α-quartz SiO2, Ag at an interstitial site, net spin 0 μB at charge +1 and 1 μB at charge 0 | HSE06 hybrid DFT (remark: one charge is never the lowest (negative U); one vibration describes it poorly; from an extrapolated curve; such values missed their lab check) | HR factor, q = 0, starting at the q = +1 geometry 78
Si, Cl-S pair (Cl_i–S_Si), net spin 0 μB at charge +1 and 1 μB at charge 0 | r2SCAN meta-GGA (remark: it has rearranged away from the named sites; one vibration describes it poorly; from an extrapolated curve; such values missed their lab check) | HR factor, q = 0, starting at the q = +1 geometry 17
β-Si3N4, H-C pair (H_i–C_Si), net spin 0 μB at charge +1 and 1 μB at charge 0 | r2SCAN meta-GGA (remark: one charge is never the lowest (negative U); one vibration describes it poorly; such values missed their lab check) | HR factor, q = +1, starting at the q = 0 geometry 10 | effective phonon energy ħΩ in charge state +1, along the +1/0 configuration coordinate 119 meV | HR factor, q = 0, starting at the q = +1 geometry 7.9 | effective phonon energy ħΩ in charge state 0, along the +1/0 configuration coordinate 122 meV | luminescence band width at 0 K for capture of an electron by the defect with charge +1 0.49 eV | photoluminescence linewidth at 0 K for recombination of a valence-band hole with the defect in charge state 0 0.59 eV
m-HfO2, W incorporated on the Hf sublattice, net spin 2 μB at charge -2 and 1 μB at charge -3, in a metastable form at charge -2 | HISS (remark: one charge is never the lowest (negative U); the same atoms are lower as another defect; one vibration describes it poorly; such values missed their lab check) | HR factor, q = -2, starting at the q = -3 geometry 51 | effective phonon energy ħΩ in charge state -2, along the -2/-3 configuration coordinate 26 meV | effective phonon energy ħΩ in charge state -3, along the -2/-3 configuration coordinate 31 meV
monoclinic ZrO2 (space group P2_1/c, monoclinic), Hg incorporated on the Zr sublattice, net spin 0 μB at charge 0 and 1 μB at charge -1, in a metastable form at charge -1 | r2SCAN meta-GGA (remark: one charge is never the lowest (negative U); one vibration describes it poorly; from an extrapolated curve; such values missed their lab check) | HR factor, q = 0, starting at the q = -1 geometry 14
MgO (space group Fm-3m), S on O's site, net spin 0 μB at charge +2 and 1 μB at charge +1 | HSE06 hybrid DFT (remark: one vibration describes it poorly; from an extrapolated curve; such values missed their lab check) | HR factor, q = +2, starting at the q = +1 geometry 20
InGaZnO4 (space group P2/m, monoclinic), Zn-on-In antisite defect, with its cations ordered, on the In site with 6 O neighbours at a mean 2.19 Å, net spin 2 μB at charge +1 and 1 μB at charge 0 | HISS (remark: one vibration describes it poorly; from an extrapolated curve; such values missed their lab check) | HR factor, q = +1, starting at the q = 0 geometry 41
zinc-blende InP (space group F-43m), Li on In's site, net spin 0 μB at charge 0 and 1 μB at charge -1 | HSE06 hybrid DFT (remark: one vibration describes it poorly; from an extrapolated curve; such values missed their lab check) | HR factor, q = 0, starting at the q = -1 geometry 27 | HR factor, q = -1, starting at the q = 0 geometry 87
ordered Hf0.5Zr0.5O2 (space group Pc, monoclinic), Zr vacancy, net spin 0 μB at charge 0 and 1 μB at charge -1 | HISS (remark: the same atoms are lower as another defect; a lower electronic state was found; one vibration describes it poorly; from an extrapolated curve; such values missed their lab check) | HR factor, q = -1, starting at the q = 0 geometry 150
diamond-cubic Ge (space group Fd-3m), S on Ge's site, net spin 1 μB at charge +1 and 0 μB at charge 0 | HISS (remark: it has rearranged away from the named sites; one vibration describes it poorly; such values missed their lab check) | HR factor, q = +1, starting at the q = 0 geometry 36 | effective phonon energy ħΩ in charge state +1, along the +1/0 configuration coordinate 15 meV | HR factor, q = 0, starting at the q = +1 geometry 16 | effective phonon energy ħΩ in charge state 0, along the +1/0 configuration coordinate 15 meV
monoclinic Ga2O3, oxygen divacancy (V_O–V_O), on the O site with 3 Ga neighbours at a mean 1.91 Å and the O site with 3 Ga neighbours at a mean 1.87 Å, net spin 1 μB at charge +1 and 0 μB at charge 0, in a metastable form at charge 0 | HISS (remark: one charge is never the lowest (negative U); one vibration describes it poorly; such values missed their lab check) | HR factor, q = +1, starting at the q = 0 geometry 57 | effective phonon energy ħΩ in charge state +1, along the +1/0 configuration coordinate 27 meV | HR factor, q = 0, starting at the q = +1 geometry 51 | effective phonon energy ħΩ in charge state 0, along the +1/0 configuration coordinate 22 meV
HfSiO4 (space group I4_1/amd, tetragonal), O vacancy, net spin 0 μB at charge +2 and 1 μB at charge +1 | r2SCAN meta-GGA (remark: one charge is never the lowest (negative U); one vibration describes it poorly; such values missed their lab check) | HR factor, q = +2, starting at the q = +1 geometry 35 | effective phonon energy ħΩ in charge state +2, along the +2/+1 configuration coordinate 67 meV | HR factor, q = +1, starting at the q = +2 geometry 47 | effective phonon energy ħΩ in charge state +1, along the +2/+1 configuration coordinate 43 meV | luminescence band width at 0 K for capture of an electron by the defect with charge +2 0.41 eV
AlN, Si incorporated on the N sublattice, net spin 2 μB at charge +3 and 3 μB at charge +2 | DD-r²SCAN (remark: one charge is never the lowest (negative U); the spin is unsure; one vibration describes it poorly; such values missed their lab check) | HR factor, q = +3, starting at the q = +2 geometry 28 | effective phonon energy ħΩ in charge state +3, along the +3/+2 configuration coordinate 55 meV | HR factor, q = +2, starting at the q = +3 geometry 41 | effective phonon energy ħΩ in charge state +2, along the +3/+2 configuration coordinate 55 meV | luminescence band width at 0 K for capture of an electron by the defect with charge +3 0.44 eV
A-La2O3, Zn incorporated on the La sublattice, net spin 0 μB at charge -1 and 1 μB at charge -2 | r2SCAN meta-GGA (remark: one charge is never the lowest (negative U); one vibration describes it poorly; such values missed their lab check) | HR factor, q = -1, starting at the q = -2 geometry 49 | effective phonon energy ħΩ in charge state -1, along the -1/-2 configuration coordinate 27 meV | effective phonon energy ħΩ in charge state -2, along the -1/-2 configuration coordinate 17 meV
α-Al2O3, Ir at an interstitial site, net spin 0 μB at charge -1 and 1 μB at charge -2 | r2SCAN meta-GGA (remark: the same atoms are lower as another defect; one vibration describes it poorly; from an extrapolated curve; such values missed their lab check) | HR factor, q = -2, starting at the q = -1 geometry 71
Si2N2O (space group Cmc2_1, orthorhombic), H at an interstitial site, net spin 1 μB at charge 0 and 0 μB at charge -1 | r2SCAN meta-GGA (remark: one charge is never the lowest (negative U); one vibration describes it poorly; such values missed their lab check) | HR factor, q = 0, starting at the q = -1 geometry 40 | effective phonon energy ħΩ in charge state 0, along the 0/-1 configuration coordinate 48 meV | HR factor, q = -1, starting at the q = 0 geometry 23 | effective phonon energy ħΩ in charge state -1, along the 0/-1 configuration coordinate 103 meV